Computed values

Compound, Case, Theory, Remark, Result
"dried amorphous SiO2 with 1.4 × 10¹⁴ free OH/cm² and strained, exposed surface Si", "HfCl4 adsorbed on a full inhibitor layer of (dimethylamino)trimethylsilane (bound by SiMe3(NMe2) → SiC3H9* + C2H6N*; 0.7 per nm²), cell footprint 1.45 nm²", transition-state theory on optB88-vdW//r2SCAN+rVV10, not checked against measurements; one patch of a glass that a learned potential made; the slab has a lower form; with estimated vibrations, Arrhenius activation energy of molecular desorption at 250 °C 0.98 eV; decadic logarithm of the molecular desorption rate constant in s⁻¹ at 150 °C 6.4; decadic logarithm of the molecular desorption rate constant in s⁻¹ at 250 °C 8.7; decadic logarithm of the molecular desorption rate constant in s⁻¹ at 350 °C 10.2
"hydroxylated monoclinic HfO2(-111), with 2.3 terminal OH and 2.3 bridging OH per nm²", "reaction O-[C3H9Si]* + HfCl4 → O-HfCl3* + [C3H9Si]Cl at a full inhibitor layer of (dimethylamino)trimethylsilane (bound by SiMe3(NMe2) + H* → SiC3H9* + C2H7N; 3.1 per nm²), less one molecule per cell,, 1.31 nm² cell", optB88-vdW//r2SCAN+rVV10, not checked against measurements; the reference layer relaxed to a lower form, ETS − E(separated reactants) -0.89 eV; surface reaction barrier starting from the adsorbed state 1.34 eV; energy of the adsorbed products relative to the separated reactants -1.65 eV; energy of the separated products relative to the separated reactants -1.01 eV
bare TiN(100), "reaction GaMe3 → GaMe2* + Me* (GaMe3 = trimethylgallium) at a full inhibitor layer of aniline (bound by aniline → C6H6N* + ½ H2; 4.5 per nm²), 1.78 nm² cell", r2SCAN+rVV10, "not checked against measurements; from a constrained structure, not a true saddle", "ETS − E(separated reactants) 1.60 eV; surface reaction barrier starting from the adsorbed state 2.10 eV; shift of the transition-state energy by the inhibitor, inhibited less uninhibited surface, each at its best site 1.80 eV"
"Ru (0001), bare", "RuO4 adsorbed on a full inhibitor layer of (dimethylamino)dimethyl(octyl)silane (bound by SiMe2(nOct)(NMe2) → SiC12H28N* + ½ H2; 1.9 per nm²), less one molecule per cell,, cell footprint 1.57 nm²", rev-vdW-DF2//r2SCAN+rVV10, not checked against measurements; the reference layer relaxed to a lower form, molecular adsorption energy (negative if bound) -3.64 eV